crystal  space group  system  functional  remark  calculated energy band gap [eV]
Sc₅Co₄Pd  P4/mmm  -  DFT (LDA)  -  0.00
TiAu₄  I4/m  -  HSEsol  -  0.00
Dy₂CuGa  P4/mmm  under uniaxial strain of -2.25% in the [001] direction  HISS  not the ground state  0.00
CaTiIrAl  F4̄3m  -  DFT (r2SCAN)  -  0.88
C₁₂H₈AuN₅O₃  C2  -  rVV10  -  1.22
Mg₂Ni₂Si₃  C2/m  under 4 GPa pressure  WC  -  0.00
AlIn₂GaP₃Sb  Pm  (001) biaxial strain, ε = +1.6%  B3LYP  -  1.45
SrPbSSe  R3m  -  DFT (r2SCAN)  -  2.03
magnesium tetraboride  Pnma  (001) biaxial strain, ε = +1.2%  r2SCANh  -  0.74
C₆H₄BClF₃AsO₂  C2/c  -  HSE06+D3  -  3.84
Ti₄SnSiN₂  P6̄m2  -  DFT-PBEsol  -  0.00
Pb4CdTe5  C2/m  at 3 GPa  DFT-PBEsol  doubtful: the gap is so narrow that the bands may be crossed or inverted  0.05